Computed values

We ran r2SCAN meta-GGA on yttrium at the Σ5 (310)[001] symmetric tilt grain boundary in fcc copper (substituting for Cu 2.1 Å from the boundary plane, one solute atom per 0.81 nm²) (remark: this method missed its lab check) and found that its solute segregation energy, referenced to a substitutional site in bulk Cu (negative values favour segregation) is -0.81 eV.